Task: estimate the DFT (LDA) result for S replacing N (S_N) in C3 N1 (space group Cmmm) (with 25% sulfur).
Answer: M_tot per cell 0.930 Bohr magnetons and maximum local spin moment 0.496 Bohr magnetons

Q: What does DFT-PBEsol give for Sn replacing Nb (Sn_Nb) in palmierite-type Ba3Nb2O8 (space group R-3m) (1 in every 4 substituted)?
A: The M_tot per cell is 1 Bohr magnetons and the maximum local spin moment is 0.231 Bohr magnetons.

Q: What does DFT-PBEsol give for Fe substituting for Si in high-pressure clinoenstatite (MgSiO3) (space group C2/c) (12.5% Fe)?
A: The M_tot per cell is 4 Bohr magnetons and the maximum local spin moment is 2.809 Bohr magnetons.

Task: estimate the DFT (LDA) result for S substituting for Br in RbZn2BO3Br2 (space group R32) (1 in 8).
Answer: M_tot per cell 1 Bohr magnetons and maximum local spin moment 0.903 Bohr magnetons

Q: What does mTASK give for Au replacing Cu (Au_Cu) in kaliochalcite (KH3Cu2S2O10) (1 in every 4 substituted) (remark: doubtful: a missing or small moment may come from starting with too little spin, or none)?
A: The M_tot per cell is 2 Bohr magnetons.

Task: estimate the DFT-PBEsol result for Pb replacing La (Pb_La) in MgLa2TiO6 (magnesium lanthanum titanium oxide) (space group P2_1/c) (1 in every 8 substituted).
Answer: M_tot per cell 1 Bohr magnetons and maximum local spin moment 0.154 Bohr magnetons

Q: What does DFT-PBEsol give for Ge replacing Ta (Ge_Ta) (site 1 of 2) in bismuth tantalate (space group P-1) (1 in every 4 substituted) (remark: doubtful: the moment doesn't fit the electron count, so bands are partly filled on this k-mesh)?
A: The M_tot per cell is 0.889 Bohr magnetons and the maximum local spin moment is 0.186 Bohr magnetons.

Q: What does r2SCAN+rVV10 give for the neutral Mg vacancy (V_Mg) (site 2 of 2) in Mg2AlBiO6 (magnesium aluminum bismuth oxide) (space group R3) (40-atom supercell)?
A: The M_tot per cell is 2 Bohr magnetons and the maximum local spin moment is 0.411 Bohr magnetons.

Q: What does mTASK give for Au replacing Pd (Au_Pd) in L12 FePd3 (1 in every 24 substituted) (remark: doubtful)?
A: The M_tot per cell is 36.52 Bohr magnetons.

Task: estimate the DFT (r2SCAN) result for Bi replacing S (Bi_S) (site 4 of 4) in Cd4 Hg1 S4 Se1 (space group P1) (1 in every 12 substituted).
Answer: M_tot per cell 1 Bohr magnetons and maximum local spin moment 0.271 Bohr magnetons

Q: What does r2SCAN+rVV10 give for F replacing O (F_O) (site 4 of 8) in Ge2 Hf1 O8 Ti1 (space group Cm) (1 in every 24 substituted)?
A: The M_tot per cell is 1 Bohr magnetons and the maximum local spin moment is 0.545 Bohr magnetons.

Q: What does r2SCAN+D3(BJ) give for the neutral Zn vacancy (V_Zn) (site 1 of 2) in Rb2Zn3O4 (rubidium zinc oxide) (space group C2/c) (36-atom supercell)?
A: The M_tot per cell is 1.97 Bohr magnetons and the maximum local spin moment is 0.209 Bohr magnetons.

Q: What does r2SCAN+rVV10 give for Ni replacing Ga (Ni_Ga) in digallium pentatelluride (space group I4/m) (1 in every 8 substituted)?
A: The M_tot per cell is 3 Bohr magnetons and the maximum local spin moment is 1.293 Bohr magnetons.

Q: What does r2SCAN+rVV10 give for the neutral S vacancy (V_S) (site 3 of 5) in Mo1 S5 Te1 W2 (space group P3m1) (36-atom supercell)?
A: The M_tot per cell is 0.079 Bohr magnetons and the maximum local spin moment is 0.026 Bohr magnetons.

Q: What does HISS give for Cr replacing Mo (Cr_Mo) (site 2 of 2) in VMo2TaS8 (vanadium molybdenum tantalum sulfide) (space group Pmm2) (1 in every 4 substituted)?
A: The M_tot per cell is 3.903 Bohr magnetons and the maximum local spin moment is 2.712 Bohr magnetons.

Task: estimate the PBEsol+SOC result for Ti replacing Mo (Ti_Mo) in scheelite-type strontium molybdate (1 in every 4 substituted).
Answer: M_tot per cell 2 Bohr magnetons, maximum local spin moment 0.522 Bohr magnetons and largest single-atom μ_orb (magnitude) 0.005 Bohr magnetons

Q: What does r2SCAN+D3(BJ) give for the neutral Ti vacancy (V_Ti) in TiAl2Cl8 (titanium aluminum chloride) (space group C2/c) (44-atom supercell)?
A: The M_tot per cell is 4 Bohr magnetons and the maximum local spin moment is 1.439 Bohr magnetons.

Task: estimate the r2SCAN+rVV10 result for Ru substituting for Bi in Bi2Al4O9 (space group Pbam) (1 in 4).
Answer: M_tot per cell 1 Bohr magnetons and maximum local spin moment 0.655 Bohr magnetons

Q: What does DFT (LDA) give for K replacing Ba (K_Ba) (site 3 of 3) in Ba-Pd-Sn compound Ba5Pd2Sn (space group Fmmm) (1 in every 20 substituted) (remark: doubtful)?
A: The M_tot per cell is 0.016 Bohr magnetons and the maximum local spin moment is 0.001 Bohr magnetons.

Q: What does optB88-vdW give for a neutral S-on-Cl antisite (S_Cl) in Al1 Cl1 S1 (space group P2_1/m) (48-atom supercell)?
A: The M_tot per cell is 1 Bohr magnetons and the maximum local spin moment is 0.789 Bohr magnetons.

Q: What does DFT (r2SCAN) give for Sc replacing Nb (Sc_Nb) in Ba3SrNb2O9 (barium strontium niobium oxide) (space group P-3m1) (1 in every 4 substituted)?
A: The M_tot per cell is 2 Bohr magnetons and the maximum local spin moment is 0.551 Bohr magnetons.

Q: What does DFT (r2SCAN) give for the neutral P vacancy (V_P) (site 7 of 7) in In5GaAlP7 (indium gallium aluminum phosphide) (space group R3m) (42-atom supercell) (remark: doubtful: the moment doesn't fit the electron count, so bands are partly filled on this k-mesh)?
A: The M_tot per cell is 0.875 Bohr magnetons and the maximum local spin moment is 0.097 Bohr magnetons.

Task: estimate the mBEEF result for neutral interstitial Li (Li_i) in AlBr4 (aluminum bromide) (space group P-1) (30-atom supercell).
Answer: M_tot per cell 1 Bohr magnetons and maximum local spin moment 0.386 Bohr magnetons

Q: What does DFT (r2SCAN) give for a neutral Co-on-Br antisite (Co_Br) in Br2 Co1 H4 O2 (space group C2/m) (27-atom supercell)?
A: The M_tot per cell is 11 Bohr magnetons and the maximum local spin moment is 2.634 Bohr magnetons.